First-principles data

CHCO* dissociation into CH* and CO* on Ir(100) by r2SCAN+rVV10//rev-vdW-DF2 (remark: not checked against measurements) => reaction energy at infinite separation of the adsorbed species -1.47 eV
CH3CCH3* → CH3CCH2* + H* on the Al-terminated Ni2Al3(10-11) surface by RPBE//rev-vdW-DF2 (remark: not checked against measurements) => reaction energy at infinite separation of the adsorbed species 0.32 eV
HCOOH* → COOH* + H* on EtCp-precovered Mo(110) (2.3 EtCp/nm²), surface cell area 1.75 nm² by RPBE//rev-vdW-DF2 (remark: not checked against measurements) => reaction energy at infinite separation of the adsorbed species 0.06 eV
otherwise clean AlN(10-10), reaction In(CH3)2* + H* → InCH3* + CH4(g) (elimination from an adsorbed fragment; the group's CH3 leaves with the other site's H) at two bonded surface atoms (Al-H and N-In(CH3)2), 1.23 nm² cell by RPBE//r2SCAN+rVV10 (remark: not checked against measurements; other bonds change too; the surface rearranged as it relaxed) => reaction energy to the separated products -0.87 eV, E_adsorbed products − E_reactants, before desorption -0.78 eV, E_des of the gas-phase product -0.09 eV
carbon-depositing step CC(CF3)O* → CF3CO* + C* on the (100) face of rhodium by RPBE//rev-vdW-DF2 (remark: not checked against measurements) => reaction energy at infinite separation of the adsorbed species -0.96 eV
reaction Ru(Me-amd)2(CO)2* → Ru(Me-amd)(CO)2* + Me-amd* on Ru/Si-terminated CsCl-type RuSi(110), Me-amd: N,N'-dimethylacetamidinate by r2SCAN+rVV10//rev-vdW-DF2 (remark: this method puts whole depositions too far uphill) => reaction energy at infinite separation of the adsorbed species -2.81 eV
reaction Mo((CH3)3CNH)((CH3)3CN)N* → Mo((CH3)3CN)2N* + H* on Mo/N-terminated β-Mo2N(001) by r2SCAN+rVV10//rev-vdW-DF2 (remark: this method puts whole depositions too far uphill; the program warned about an electronic state) => reaction energy at infinite separation of the adsorbed species 0.04 eV
reaction Zr(MeCp)2* → Zr(cyclo[C(CH2)CHCHCHCH])(MeCp)* + H* on Al-terminated D023-ZrAl3(110) by r2SCAN+rVV10//rev-vdW-DF2 (remark: this method puts whole depositions too far uphill) => reaction energy at infinite separation of the adsorbed species 0.49 eV
Si(100)-(2×1), with one F on each dimer atom, etch step (*Si)2(*SiF)SiF + F(g) → (*Si)2SiF2 + *SiF• (F• breaking the Si-Si dimer bond), 1.18 nm² cell by HSE06-D3(BJ)//r2SCAN+rVV10 with a CCSD(T) cluster correction (remark: not checked against measurements) => reaction energy from the separated reactants to the product -3.90 eV
amorphous Si3N4 with NH2 and NH surface densities of 4.3 and 4.3 nm⁻², etch step (*N)2(*NH)SiF + HCl(g) → (*N)(*NH)SiClF + *NH (HCl breaking the Si-N back bond (to *N)), at the Si atom initially bonded to one F (1.61 Å) and three N (1.70, 1.78, 1.82 Å), 1.78 Å bond cleaved, 1.16 nm² surface cell by r2SCAN+rVV10 (remark: not checked against measurements; one patch of a glass that a learned potential made; one site of one small amorphous model; the surface is metastable, as it has a lower form) => reaction energy from separated reactants to product at the most favorable site found -1.56 eV
the reaction H2* → 2 H* on Ru(10-15) precovered with 2.4 acac per nm², 1.69 nm² cell, acac: acetylacetonate by RPBE//rev-vdW-DF2 (remark: not checked against measurements; it may split as it lands) => reaction energy at infinite separation of the adsorbed species -0.74 eV
H-free a-SiO_xC_y with 9 at.% C (cell composition Si42C10O64), reaction Si-O + HBr → Si-Br + H-O of one molecule with one Si-O bond, one bond chosen for a low TS, 1.68 Å long, coordination 3 O + 1 C at the attacked Si and 2 Si at the leaving O, angle at that O 125° by r2SCAN on r2SCAN+rVV10 geometries (remark: the same calculation in r2SCAN+rVV10 missed its lab check on reaction energies; the glass is a bond-switching model) => ΔE_rxn (vs. free molecule + empty glass, negative = favourable) -0.63 eV
CH3CH(CH3)NCCH2* → CH3C(CH3)NCCH2* + H* on η2-CuAl(001) (Al/Cu-terminated, axis convention b < c < a) by optB88-vdW//rev-vdW-DF2 (remark: not checked against measurements) => reaction energy at infinite separation of the adsorbed species 0.70 eV
GaP(110), otherwise clean, reaction CH3* → CH2* + H* (decomposition of an adsorbed fragment; the group's H moves to a surface P atom that is three or more bonds from its site, and its C atom bonds to a surface Ga atom that is two bonds from its site) at two bonded surface atoms (Ga-CH3 and P-H), 1.25 nm² supercell by rev-vdW-DF2//r2SCAN+rVV10 (remark: not checked against measurements) => energy change of the reaction 2.01 eV, reaction energy (to the product, at the best site found) 1.23 eV
the reaction SiH3Cl* → SiH2Cl* + H* on Si-terminated Mo3Si(110) precovered with 7.4 Br per nm², 1.35 nm² cell by optB88-vdW//rev-vdW-DF2 (remark: not checked against measurements) => reaction energy at infinite separation of the adsorbed species 0.67 eV
AlI2* + NiCl2* → AlClI2* + NiCl* on NiAl(100) (Al termination) by optB88-vdW//rev-vdW-DF2 (remark: this method puts whole depositions too far uphill; an adsorbate has partly split) => reaction energy at infinite separation of the adsorbed species -0.06 eV
elementary step CHNH2* → CNH2* + H* at the Co/Si-terminated (110) surface of CoSi2 by rev-vdW-DF2 (remark: not checked against measurements) => reaction energy at infinite separation of the adsorbed species 0.47 eV
the reaction SiI3N(CH3)2* → N(CH3)2* + SiI3* on Si-terminated hexagonal MoSi2(10-11) by r2SCAN+rVV10//rev-vdW-DF2 (remark: not checked against measurements; the surface itself rearranges; an adsorbate has partly split) => reaction energy at infinite separation of the adsorbed species -1.39 eV
otherwise bare InAs(110), reaction AsH2* → AsH* + H* (decomposition of an adsorbed fragment; the group's H moves to a surface As atom that is three or more bonds from its site) at two bonded surface atoms (In-AsH2 and As-H), 1.57 nm² surface cell by RPBE//r2SCAN+rVV10 (remark: not checked against measurements; the surface rearranged as it relaxed) => E_rxn 0.87 eV, ΔE_rxn, product at the best site found 1.21 eV
mono-H-terminated Ge(111), one H per top-layer Ge, etch step (*Ge)2GeI2 → the surface without it + GeI2(g) (GeI2 leaving; once the site has reacted with 1 HI), 1.25 nm² surface cell by r2SCAN+rVV10 (remark: not checked against measurements; the product is barely a minimum) => ΔE to the adsorbed final state, prior to desorption 1.50 eV
amorphous phase of WO3, reaction W-O + HBr → W-Br + H-O of one molecule with one W-O bond, arithmetic mean across 2 typical bonds by r2SCAN+rVV10 (remark: this method missed its lab check on reaction energies; a learned potential made the glass; its cells are open ones, with large voids; the search is unsure in glasses with a metal; many such bonds gave no path; at some sites the attacked bond doesn't fully break) => ΔE_rxn (vs. free molecule + empty glass, negative = favourable) -0.34 eV
otherwise bare InN(10-10), reaction SiH3* + H* → SiH2* + H2(g) (elimination from an adsorbed fragment; the group's H leaves with the other site's H) at two bonded surface atoms (In-H and N-SiH3), 1.61 nm² surface cell by r2SCAN+rVV10 (remark: not checked against measurements) => ΔE_rxn (separated products) 2.17 eV, energy change of reaction up to the adsorbed products 1.97 eV, desorption energy of the gas-phase product 0.20 eV
H transfer to the surface (SiH3Cl* → SiH2Cl* + H*) on the Si-terminated TaSi2(10-12) slab with a preadsorbed I layer of 6.5 atoms nm⁻², surface cell area 1.53 nm² by rev-vdW-DF2 (remark: not checked against measurements; the surface itself rearranges; an adsorbed state may be short-lived; the search may have missed a lower arrangement of the layer) => reaction energy at infinite separation of the adsorbed species 0.80 eV
breakdown of Al(CH3)F2 already adsorbed on Al/Ru-terminated RuAl(110) into AlF2* and CH3* by rev-vdW-DF2 (remark: this method puts whole depositions too far uphill) => reaction energy at infinite separation of the adsorbed species -0.09 eV
the reaction Al(CH3)3* → Al(CH3)2* + CH3* on Al/Ir-terminated IrAl(110) precovered with 7.8 Cl per nm², 1.02 nm² cell by RPBE//rev-vdW-DF2 (remark: this method puts whole depositions too far uphill; the layer rearranges into a higher form than its reference, and a lower one may exist; it may split as it lands) => reaction energy at infinite separation of the adsorbed species -0.11 eV
amorphous-phase AlOF, ligand transfer F* + Ga(CH3)3 → CH3* + GaF(CH3)2, which hands CH3 to a top Al atom (originally bonded to 4 F and 2 O), 1.39 nm² surface cell by ωB97M-V//r2SCAN+rVV10 (remark: not checked against measurements; one site of one small amorphous model; the ligand ends on another atom; the starting site has a lower form) => reaction energy at infinite separation of both reactants and products 0.89 eV, desorption energy of the volatile product 1.10 eV
amorphous phase of Al2SiO5, reaction Al-O + H2 → Al-H + H-O of one molecule with one Al-O bond, one bond chosen for a low-lying TS, d(Al–O) = 1.92 Å, ∠Al–O–Al = 124° and 127° from this bond, 5 O on the attacked Al, 3 Al on the leaving O by r2SCAN+rVV10 (remark: this method missed its lab check on reaction energies; a learned potential made the glass; the search is unsure in glasses with a metal) => ΔE_rxn (vs. free molecule + empty glass, negative = favourable) 0.53 eV
reaction Hf(N(CH3)2)3(NH2)* → Hf(HN(CH3)2)(N(CH3)2)2(NH)* on Hf/N-terminated HfN(100) by optB88-vdW//rev-vdW-DF2 (remark: this method puts whole depositions too far uphill) => reaction energy at infinite separation of the adsorbed species 0.47 eV
step in which adsorbed CHCHCCHCH2CHC and adsorbed O react to give adsorbed CCHCH2CHCCHC and adsorbed OH on Pt(111) by RPBE//rev-vdW-DF2 (remark: not checked against measurements) => reaction energy at infinite separation of the adsorbed species 0.20 eV
Al(CH3)3(ads) → Al(CH3)2(ads) + CH3(ads) on Al/Cu-terminated θ CuAl2(101) by r2SCAN+rVV10//rev-vdW-DF2 (remark: this method puts whole depositions too far uphill) => reaction energy at infinite separation of the adsorbed species -0.38 eV
dissociation of adsorbed CH3CHC into adsorbed CH2CHC and H on Si/Ti-terminated C54 TiSi2(131) (a < b < c setting) by RPBE//rev-vdW-DF2 (remark: not checked against measurements) => reaction energy at infinite separation of the adsorbed species 0.28 eV
loss of N(CH3)2 from Ta(N(CH3)2)5(NH3)* to give Ta(N(CH3)2)4(NH3)* + N(CH3)2* on N-terminated ε-TaN(10-11) by RPBE//rev-vdW-DF2 (remark: this method puts whole depositions too far uphill) => reaction energy at infinite separation of the adsorbed species -1.96 eV